r2SCAN0 run on BaLaNO [Pmc21], neutral F interstitial, 32-atom cell (remark: doubtful: the run may have ended in a false, metastable or unconverged electronic or spin state) finished: computed widest DOS gap near the Fermi level E_F = 2.270 eV, computed gap between the highest occupied and lowest unoccupied levels = 0.000 eV, total spin magnetic moment of the cell = 0.500 μ_B, maximum local spin moment = 0.212 μ_B
r2SCAN0+SOC run on pyrite-type PbO2 [Pa-3], Se substituting for Pb, 1 in 8 (remark: doubtful) finished: computed widest DOS gap near the Fermi level E_F = 0.475 eV, computed gap between the highest occupied and lowest unoccupied levels = 0.475 eV [lab value: undoped PbO2 (β, P42/mnm): optical gap 1.7 eV]